First-principles data

LaCe3Co2Ni2N2 in Fmmm / DFT-PBEsol / mean distance from Ce to its 2 nearest neighbours: 2.419 Å